Computed values

formula; space group; system; theory; result
Cd2Mg2TeSe3; C2; temperature: 300, mass of: Mg, mass: 65.4; Boltzmann equation in r²SCAN+rVV10, with Mg's mass set to 65.4; "four-phonon scattering fraction for heat-carrying modes at 300 K from the Boltzmann transport equation with r2SCAN and an altered atomic mass for one element 17.0 %; phonon MFP at 50% κL accumulation at 300 K from the r2SCAN BTE with the atomic mass of one element modified 91.4 nm; lattice thermal conductivity along the a axis at 300 K from the Boltzmann transport equation in r2SCAN with the atomic mass of one element changed 4.44 W/mK; b-direction κph at 300 K from the Peierls–Boltzmann equation at the r²SCAN level, with one element assigned a different atomic mass 4.31 W/mK; c-axis lattice thermal conductivity at 300 K from the Boltzmann transport equation in r2SCAN with the atomic mass of one element altered 4.41 W/mK"
CdMg2Te3; Cc; temperature: 300, mass of: Cd, mass: 24.3; Boltzmann equation in r²SCAN+rVV10, with Cd's mass set to 24.3; "four-phonon scattering fraction for heat-carrying modes at 300 K from the Boltzmann transport equation with r2SCAN and an altered atomic mass for one element 20.8 %; phonon MFP at 50% κL accumulation at 300 K from the r2SCAN BTE with the atomic mass of one element modified 191.9 nm; lattice thermal conductivity along the a axis at 300 K from the Boltzmann transport equation in r2SCAN with the atomic mass of one element changed 8.96 W/mK; b-direction κph at 300 K from the Peierls–Boltzmann equation at the r²SCAN level, with one element assigned a different atomic mass 8.82 W/mK; c-axis lattice thermal conductivity at 300 K from the Boltzmann transport equation in r2SCAN with the atomic mass of one element altered 9.08 W/mK"
Mg5CaO6; C2/m; temperature: 300, mass of: Ca, mass: 112.4; Boltzmann equation in r²SCAN, with Ca's mass set to 112.4; "four-phonon scattering fraction for heat-carrying modes at 300 K from the Boltzmann transport equation with r2SCAN and an altered atomic mass for one element 6.2 %; phonon MFP at 50% κL accumulation at 300 K from the r2SCAN BTE with the atomic mass of one element modified 48.7 nm; lattice thermal conductivity along the a axis at 300 K from the Boltzmann transport equation in r2SCAN with the atomic mass of one element changed 9.81 W/mK; b-direction κph at 300 K from the Peierls–Boltzmann equation at the r²SCAN level, with one element assigned a different atomic mass 8.81 W/mK; c-axis lattice thermal conductivity at 300 K from the Boltzmann transport equation in r2SCAN with the atomic mass of one element altered 10.27 W/mK"
Zn2MgTe3; Cc; temperature: 300, grain: 20, mass of: Mg, mass: 200.6; Boltzmann equation in r²SCAN+rVV10, with Mg's mass set to 200.6; "four-phonon scattering fraction for heat-carrying modes at 300 K from the Boltzmann transport equation with r2SCAN and an altered atomic mass for one element 14.2 %; phonon MFP at 50% κL accumulation at 300 K from the r2SCAN BTE with the atomic mass of one element modified 195.0 nm; lattice thermal conductivity along the a axis at 300 K from the Boltzmann transport equation in r2SCAN with the atomic mass of one element changed 5.42 W/mK; b-direction κph at 300 K from the Peierls–Boltzmann equation at the r²SCAN level, with one element assigned a different atomic mass 4.64 W/mK; c-axis lattice thermal conductivity at 300 K from the Boltzmann transport equation in r2SCAN with the atomic mass of one element altered 5.19 W/mK; average lattice thermal conductivity at 300 K for a grain size of 20 nm (BTE, r2SCAN, atomic mass of one element modified) 1.19 W/mK"
Zn3Se2S; Cc; temperature: 300, grain: 20, mass of: S, mass: 79.0; Boltzmann equation in r²SCAN, with S's mass set to 79; "four-phonon scattering fraction for heat-carrying modes at 300 K from the Boltzmann transport equation with r2SCAN and an altered atomic mass for one element 16.0 %; phonon MFP at 50% κL accumulation at 300 K from the r2SCAN BTE with the atomic mass of one element modified 147.1 nm; lattice thermal conductivity along the a axis at 300 K from the Boltzmann transport equation in r2SCAN with the atomic mass of one element changed 17.60 W/mK; b-direction κph at 300 K from the Peierls–Boltzmann equation at the r²SCAN level, with one element assigned a different atomic mass 16.33 W/mK; c-axis lattice thermal conductivity at 300 K from the Boltzmann transport equation in r2SCAN with the atomic mass of one element altered 17.12 W/mK; average lattice thermal conductivity at 300 K for a grain size of 20 nm (BTE, r2SCAN, atomic mass of one element modified) 4.08 W/mK"
SrMo5O8; P21/c; temperature: 300, mass of: Sr, mass: 300.0; Boltzmann equation in r²SCAN, with Sr's mass set to 300; "four-phonon scattering fraction for heat-carrying modes at 300 K from the Boltzmann transport equation with r2SCAN and an altered atomic mass for one element 3.3 %; phonon MFP at 50% κL accumulation at 300 K from the r2SCAN BTE with the atomic mass of one element modified 53.9 nm"
Li2PdO3; C2/m; temperature: 300, grain: 20, mass of: Li, mass: 1.0; Boltzmann equation in r²SCAN, with Li's mass set to 1; "four-phonon scattering fraction for heat-carrying modes at 300 K from the Boltzmann transport equation with r2SCAN and an altered atomic mass for one element 9.2 %; phonon MFP at 50% κL accumulation at 300 K from the r2SCAN BTE with the atomic mass of one element modified 46.0 nm; lattice thermal conductivity along the a axis at 300 K from the Boltzmann transport equation in r2SCAN with the atomic mass of one element changed 21.07 W/mK; b-direction κph at 300 K from the Peierls–Boltzmann equation at the r²SCAN level, with one element assigned a different atomic mass 18.92 W/mK; c-axis lattice thermal conductivity at 300 K from the Boltzmann transport equation in r2SCAN with the atomic mass of one element altered 10.98 W/mK; average lattice thermal conductivity at 300 K for a grain size of 20 nm (BTE, r2SCAN, atomic mass of one element modified) 5.72 W/mK"
Hg2MgTe3; Cc; temperature: 300, mass of: Hg, mass: 112.4; Boltzmann equation in r²SCAN+rVV10, with Hg's mass set to 112.4; "four-phonon scattering fraction for heat-carrying modes at 300 K from the Boltzmann transport equation with r2SCAN and an altered atomic mass for one element 34.5 %; phonon MFP at 50% κL accumulation at 300 K from the r2SCAN BTE with the atomic mass of one element modified 16.2 nm; lattice thermal conductivity along the a axis at 300 K from the Boltzmann transport equation in r2SCAN with the atomic mass of one element changed 0.62 W/mK; b-direction κph at 300 K from the Peierls–Boltzmann equation at the r²SCAN level, with one element assigned a different atomic mass 0.61 W/mK; c-axis lattice thermal conductivity at 300 K from the Boltzmann transport equation in r2SCAN with the atomic mass of one element altered 0.67 W/mK"
ZnMg2Te3; Cc; temperature: 300, grain: 50, mass of: Mg, mass: 65.4; Boltzmann equation in r²SCAN, with Mg's mass set to 65.4; "four-phonon scattering fraction for heat-carrying modes at 300 K from the Boltzmann transport equation with r2SCAN and an altered atomic mass for one element 18.1 %; phonon MFP at 50% κL accumulation at 300 K from the r2SCAN BTE with the atomic mass of one element modified 257.4 nm; lattice thermal conductivity along the a axis at 300 K from the Boltzmann transport equation in r2SCAN with the atomic mass of one element changed 10.50 W/mK; b-direction κph at 300 K from the Peierls–Boltzmann equation at the r²SCAN level, with one element assigned a different atomic mass 9.62 W/mK; c-axis lattice thermal conductivity at 300 K from the Boltzmann transport equation in r2SCAN with the atomic mass of one element altered 10.36 W/mK; average lattice thermal conductivity at 300 K for a grain size of 50 nm (BTE, r2SCAN, atomic mass of one element modified) 2.97 W/mK"